Formula; Case; Theory; Height of H above the clean surface's top atoms [Å]; Distance from H to the nearest Ru [Å]; Bader charge of H [e]
transition state of hydrogen in-diffusion at the (10-11) surface of ruthenium; 1.5 hydrogen atoms nm⁻², on the path linking the energetically preferred surface and subsurface (to 2.15 Å depth) positions; rev-vdW-DF2; -1.34; 1.65; -0.18